Within PBEsol+D3(BJ), MgSiS3 [R-3] is found to have an average electron effective mass of 0.47 m_0. Within hybrid DFT (HSE06), MoGe [P213] (remark: without LO-TO splitting) is found to have a top zone-centre optical mode of 312 1/cm. SnHg5Se5Te [P3m1] was studied in DFT-PBEsol, where its B_0 equals 66 GPa. pyrite-type platinum dinitride (ε_biax = +1.6% in the (001) plane) was studied in TASK, where its calculated energy band gap equals 1.20 eV.